Simulation summary

We ran SevenNet-0 (machine-learned potential) on cubic rubidium nickel trifluoride (space group Pm-3m) and found that its θ<sub>D</sub>^el is 360.6 K. Experimentally, RbNiF3 (P63/mmc) has a Debye temperature of 325 K (single crystal, calorimetric, low temperature, lattice part after subtracting calculated spin-wave specific heat, ac calorimetry). When triclinic Cu<sub>4</sub>Ag<sub>2</sub>Al<sub>9</sub> (space group P-1) is calculated with EAM (force field), the θ<sub>D</sub>^el is 357.4 K. We ran r²SCAN on trigonal MgBeHg<sub>2</sub>Te<sub>4</sub> (space group P3m1) and found that its θ<sub>D</sub>^el is 165.5 K. We ran r²SCAN on W2GaC (space group R3m) (on the lattice of Nb2GaC) and found that its θ<sub>D</sub>^el is 315.7 K. We ran DFT-LDA on triclinic PbSnGePAs (space group P1) and found that its θ<sub>D</sub>^el is 157.4 K. When Pb4Mg2Se5Te (space group P-3m1) is calculated with HSE, the θ<sub>D</sub>^el is 222.5 K. We ran GGA-PBEsol on monoclinic Hf<sub>3</sub>Si<sub>5</sub>Ge (space group C2) and found that its θ<sub>D</sub>^el is 461.6 K. When tetragonal Sc<sub>2</sub>HfPd (space group P4/mmm) is calculated with vdW-DF-cx, the θ<sub>D</sub>^el is 302.8 K. We ran GGA-PBEsol on hexagonal germanium(II) telluride (GeTe) (space group P6<sub>3</sub>/mmc) and found that its θ<sub>D</sub>^el is 235.8 K. When GeTe (R3m) is measured, the Debye temperature is 166 K (calorimetric, low-temperature limit). We ran GGA-PBEsol on Hf3VCo2Ge3 (space group Amm2) and found that its θ<sub>D</sub>^el is 363.6 K. When trigonal In<sub>4</sub>Al<sub>2</sub>P<sub>3</sub>As<sub>3</sub> (space group P3m1) (same cell size and shape as In<sub>4</sub>Ga<sub>2</sub>P<sub>3</sub>As<sub>3</sub>) is calculated with GGA-PBEsol, the θ<sub>D</sub>^el is 302.2 K. We ran GGA-PBEsol on tetragonal ZrIr<sub>2</sub>Au (space group P4/mmm) and found that its θ<sub>D</sub>^el is 350.7 K.